First-principles data

At the r²SCAN+rVV10 level, the reaction AsH2C(CH3)3(g) + Cl* → AsHC(CH3)3* + HCl(g) (exchange with a surface group; the molecule's H atom bonds to the surface group's Cl atom, and the rest of the molecule stays on the surface) at a surface In atom on otherwise uncovered (110) surface of InAs (co-adsorbed H on an adjacent As, slab supercell with 1.57 nm² surface area per side) shows a ΔE_ZPE of adsorption, prior to reaction of 0.01 eV and a ΔE_ZPE of the overall reaction, from separated reactants to separated products of -0.06 eV. According to r²SCAN+rVV10, the etch step Cl(g) → Cl (on the site's own Si), with the surface's Ge-Si parted (the first reaction of Cl• near the Si-Si back bond of (*Ge)(*Si)SiCl2; once the site has reacted with 1 Cl2) on Si0.5Ge0.5(100)-(2×1), with one Cl on each dimer atom (1.22 nm² cell) (remark: includes the strain of a crowded layer; one random arrangement of the alloy; without the halogen atom's spin-orbit coupling) has a zero-point vibrational energy correction to the adsorption energy before reaction of 0.01 eV and a ΔZPE of reaction (separated reactants → product) of 0.03 eV. At the r²SCAN+rVV10 level, the etch step (*Si)(*SiH)2Si• + FNO(g) → (*Si)(*SiH)2SiF + NO(g) (the dangling bond taking F from FNO) on (110)-oriented silicon in which every top surface atom carries one H atom (computational cell spanning 1.25 nm² in the surface plane) shows a ΔZPE_ads (before reaction) of 0.03 eV. At the r²SCAN+rVV10 level, the reaction O-Si(SiCl3)Cl2* + N2H4 → O-Si(SiCl3)Cl(NHNH2)* + HCl (co-reactant's ligand exchange; following O-H* + Si2Cl6 → O-Si(SiCl3)Cl2* + HCl; the grafted Si is bonded to one O of the surface; SiCl3 = trichlorosilyl) on α-cristobalite SiO2(101) with a single-silanol surface concentration of 4.9 × 10¹⁴ cm⁻² (calculated in a cell of 1.63 square nanometers) shows a ΔE_ZPE for reactant adsorption before reaction of 0.12 eV and a zero-point contribution to the reaction energy, with reactants and products each at infinite separation of -0.09 eV. According to r²SCAN+rVV10, the ligand transfer F* + AlCl2(CH3) → Cl* + AlFCl(CH3), which hands Cl to a top Mg atom (originally bonded to 5 F) on MgF2(110) (simulation cell with a 1.58 nm² cross-section parallel to the surface) has a zero-point vibrational energy correction to the adsorption energy before reaction of 0.04 eV. At the r²SCAN+rVV10 level, the ligand transfer F* + In(CH3)3 → CH3* + InF(CH3)2, which hands CH3 to a top Zr atom (originally bonded to 6 F) on β-ZrF4(-111) slab (simulation cell with a 1.80 nm² cross-section parallel to the surface) (remark: a ligand has nearly transferred in the adsorbed state) shows a zero-point vibrational energy correction to the adsorption energy before reaction of 0.02 eV. At the r²SCAN+rVV10 level, the etch step *ZnCl + HCl(g) → *ZnCl-Cl + H (on 1 S) (HCl splitting its H-Cl bond; once the site has reacted with 1 HCl) on bare ZnS(110) (zinc-blende phase) (simulation cell with a 1.22 nm² cross-section parallel to the surface) shows a zero-point vibrational energy correction to the adsorption energy before reaction of 0.03 eV and a ΔZPE of reaction (separated reactants → product) of 0.04 eV.